First-principles data

* PtPd8Sn2, thin (001)-oriented layer, thickness ≈ 12 Å, indices referred to the ordered cell: HSE06 work function 4.8 eV
* nickel diantimonide(0 0 1) slab (Pa-3, #205), 9.3 Å thick film: BEEF-vdW work function 4.4 eV
* Sr3Bi2O (Cmcm), (110) surface, 3.8 Å film: PBEsol work function 3.7 eV
* MoPtPd, thin (110)-oriented layer, about 11 Å thick, orientation given in the ordered crystal's axes, with silver in place of the outermost palladium: HSE06 work function 5.1 eV
* Y2ScIn2(1 0 1) slab (P4/mbm, #127), 7.6 Å thick film: r2SCAN work function 3.4 eV
* Ti4VIr3(1 0 0) slab (I4/mmm, #139), 8.7 Å thick film: r2SCAN work function 4.4 eV
* Ni6ZnGa8 (R-3), (10-11) surface, 11.1 Å film: HSE06 work function 4.5 eV
* Au6AgSn8(0001) slab (R-3, #148), 12.5 Å thick film: N12 work function 3.8 eV
* Ru5Rh(0 0 1) slab (C2/m, #12), 8.5 Å thick film: r²SCAN+rVV10 work function 5.1 eV
* ErMn2Si2 (I4/mmm), (100) surface, 7.7 Å film: PBEsol work function 4.1 eV
* Ti4C2PSe (P-6m2), (11-20) surface, 4.8 Å film: r2SCAN work function 4.2 eV
* IrCo2Pt(11-20) slab (R-3m, #166), 6.6 Å thick film: HSE06 (remark: doubtful) work function 4.5 eV
* Ca2NiCu(11-20) slab (R3m, #160), 4.0 Å thick film: mBEEF work function 3.3 eV
* MgSc3Zn, thin (010)-oriented layer, ~10 Å thick ({001} of the parent tetragonal lattice), outermost Sc replaced by Y: PBEsol work function 3.2 eV
* RhPt2Ga2(10-10) slab (P-3m1, #164), 10.7 Å thick film: LDA work function 5.0 eV
* Ti4RuFe3 (P4/mmm), (110) surface, 8.4 Å film: r2SCAN work function 4.6 eV